Simulation summary

| Compound | Symmetry | Theory | E$_{form}$ [eV/atom] |
|---|---|---|---|
| AgMn4O8 | I4/m | r2SCAN+U | -1.7 |